| Crystal | Space group | System | Theory | Remark | Formation enthalpy [eV atom⁻¹] |
|---|---|---|---|---|---|
| AgCuAs2S2 | Pmn21 | - | SevenNet-l3i5 (machine-learned potential) | - | -0.12 |
| Cs<sub>2</sub>Y<sub>2</sub>Hg<sub>2</sub>Se<sub>5</sub>S | #38 | - | DFT (PBEsol) | - | -1.27 |
| FePd intermetallic | #166 | - | MACE-MPA-0 (machine-learned potential) | - | 0.01 |
| cadmium mercury zinc telluride CdHgZnTe<sub>3</sub> | #44 | - | MACE-MPA-0 (machine-learned potential) | - | -0.38 |
| palladium bromide PdBr<sub>2</sub> | #166 | 2D sheet, 1 layer | DFT-LDA | doubtful: it includes the strain energy of another functional's geometry | -0.37 |
| HgZnSeTe | R3m | - | PET-MAD-S 1.6 (machine-learned potential) | - | -0.46 |
| cadmium cobalt selenide Cd<sub>3</sub>CoSe<sub>4</sub> | #38 | - | RPBE | doubtful: it includes the strain energy of another functional's geometry | -0.43 |
| Fe2P-type Pd<sub>2</sub>Ge | - | - | MS2 | doubtful: it includes the strain energy of another functional's geometry | -0.60 |